Calculated properties

crystal, space group, functional, remark, result
Ta3WCo6, P1, PET-OMat-S (machine-learned potential), -, modulus of rigidity (Hill average) 67.60 GPa; aggregate Young's modulus Y (VRH) 184.7 GPa; highest Γ-point phonon frequency of the simulation cell 304.7 cm⁻¹; enthalpy of mixing ΔH_mix from the Fdd2 end members Ta2Co3 and W2Co3 -2.160 meV/atom; Poisson's ratio (Voigt–Reuss–Hill average) 0.366; longitudinal acoustic velocity (polycrystalline average) 4.857 km/s
tetragonal In4MgPt, "I4/mcm, No. 140", MACE-MPA-0 (machine-learned potential), -, modulus of rigidity (Hill average) 24.48 GPa; aggregate Young's modulus Y (VRH) 64.58 GPa; C11 88.45 GPa; C12 42.01 GPa; C13 42.20 GPa; C33 106.5 GPa
Nb5V2CN6, P3m1, MACE-MPA-0 (machine-learned potential), -, modulus of rigidity (Hill average) 118.4 GPa; aggregate Young's modulus Y (VRH) 316.4 GPa; C11 522.3 GPa; C12 235.8 GPa; C13 190.1 GPa; C33 620.4 GPa
Bi3SbSe6, P21/m, MACE-MPA-0 (machine-learned potential), -, modulus of rigidity (Hill average) 8.00 GPa; aggregate Young's modulus Y (VRH) 21.32 GPa; Poisson's ratio (Voigt–Reuss–Hill average) 0.332; longitudinal acoustic velocity (polycrystalline average) 2.203 km/s; vt (polycrystal) 1.106 km/s; θD from elastic constants 117.5 K
orthorhombic AgAuLa2, "Pmn2_1, No. 31", SevenNet-l3i5 (machine-learned potential), -, modulus of rigidity (Hill average) 10.11 GPa; aggregate Young's modulus Y (VRH) 28.58 GPa; highest Γ-point phonon frequency of the simulation cell 110.3 cm⁻¹; enthalpy of mixing ΔH_mix from the Pnma end members LaAu and LaAg 5.324 meV/atom; Poisson's ratio (Voigt–Reuss–Hill average) 0.413; longitudinal acoustic velocity (polycrystalline average) 2.844 km/s
tetragonal BrCl5PtTl2, "I4mm, No. 107", MACE-MPA-0 (machine-learned potential), -, modulus of rigidity (Hill average) 5.26 GPa; aggregate Young's modulus Y (VRH) 13.05 GPa; C11 18.67 GPa; C12 2.80 GPa; C13 5.35 GPa; C33 12.00 GPa
orthorhombic Ag5AlPd3, "Imm2, No. 44", EAM (force field), -, modulus of rigidity (Hill average) 37.65 GPa; aggregate Young's modulus Y (VRH) 103.0 GPa; highest Γ-point phonon frequency of the simulation cell 254.2 cm⁻¹; enthalpy of mixing ΔH_mix from the I4/mmm end members Pd8Al and Ag8Al 55.13 meV/atom; Poisson's ratio (Voigt–Reuss–Hill average) 0.368; longitudinal acoustic velocity (polycrystalline average) 4.208 km/s
monoclinic SSb2Te2, "P2/m, No. 10", rev-vdW-DF2, -, modulus of rigidity (Hill average) 17.60 GPa; aggregate Young's modulus Y (VRH) 43.87 GPa; highest Γ-point phonon frequency of the simulation cell 219.5 cm⁻¹; Poisson's ratio (Voigt–Reuss–Hill average) 0.246
tetragonal AgAuPdY, "I-4m2, No. 119", SevenNet-0 (machine-learned potential), doubtful: it relaxed to a cell whose proportions differ from the given one's by over 8%, modulus of rigidity (Hill average) 14.47 GPa; aggregate Young's modulus Y (VRH) 41.14 GPa; C11 101.1 GPa; C12 68.87 GPa; C13 93.92 GPa; C33 127.6 GPa
monoclinic LiO, "C2/m, No. 12", PBEsol, -, modulus of rigidity (Hill average) 35.24 GPa; aggregate Young's modulus Y (VRH) 90.76 GPa; Poisson's ratio (Voigt–Reuss–Hill average) 0.288; longitudinal acoustic velocity (polycrystalline average) 7.401 km/s; vt (polycrystal) 4.041 km/s; θD from elastic constants 649.3 K
rhombohedral GeInTe, "R-3m, No. 166", MACE-MPA-0+D3(BJ) (machine-learned potential), -, modulus of rigidity (Hill average) 13.76 GPa; aggregate Young's modulus Y (VRH) 35.18 GPa; C11 55.64 GPa; C12 22.29 GPa; C13 11.88 GPa; C33 40.64 GPa
TaNb3Co12, Im-3m, MACE-MPA-0 (machine-learned potential), -, modulus of rigidity (Hill average) 111.4 GPa; aggregate Young's modulus Y (VRH) 288.8 GPa; highest Γ-point phonon frequency of the simulation cell 258.8 cm⁻¹; enthalpy of mixing ΔH_mix from the Pm-3m end members TaCo3 and NbCo3 -2.673 meV/atom; Poisson's ratio (Voigt–Reuss–Hill average) 0.297; longitudinal acoustic velocity (polycrystalline average) 6.221 km/s